compound & space group & system & theory & calculated E$_{g}$ (direct) [eV] \\
\hline
ordered Hf$_{0.5}$Ti$_{0.5}$SnC$_{2}$ & P3m1 & -3% (11$\bar{2}$0) biaxial strain, out-of-plane dimension fixed & HSE06 & 2.060 \\